Simulation summary

amorphous HfO2 surface at a coverage of 6.7 OH per nm², Ru atom (in a molecule with no bond to the surface; bonded to 10 C) of intact adsorbed Ru(EtCp)2, coverage 0.84 per nm² by r2SCAN ΔSCF on r2SCAN+rVV10 geometries (remark: its lab check passed, but had no case like this; one small patch, and a learned potential made the glass; its calibration, in a metal, may not carry over; less sure for a transition metal in a compound) -> BE(Ru 3d5/2) relative to E_vac of the surface prior to adsorption (single-line experimental calibration) 284.91 eV
bare Ta(110), Ru atom (in C8H10O2Ru; bonded to 6 C, and to 3 Ta of the surface) of the adsorbed product of the step Ru(dmbd)(CO)3 → Ru(dmbd)(CO)2* + CO* (dmbd = 2,3-dimethylbutadiene), coverage 0.81 per nm² by r2SCAN ΔSCF on r2SCAN+rVV10 geometries (remark: its lab check passed, but had no case like this; its calibration, in a metal, may not carry over; the product may have lower forms; less sure for a transition metal in a compound) -> Ru 3d5/2 core-level binding energy (CLBE, Fermi-level reference, aligned to one measured peak) 280.06 eV
H/Ru(0001) (1 ML, fcc hollow), surface Ru atom (bonded to 3 H and 9 Ru, and to C of the adsorbate; 0.3 Å above the adsorbate-free surface's top heavy atom) beside intact adsorbed CF3, coverage 0.99 per nm² by PBEsol ΔSCF on r2SCAN+rVV10 geometries (remark: its lab check passed, but had no case like this; at best metastable, as a reacted form is lower) -> Ru 3d5/2 core-level binding energy (CLBE, Fermi-level reference, aligned to one measured peak) 279.89 eV, ΔBE(Ru 3d5/2) vs. the substrate peak -0.10 eV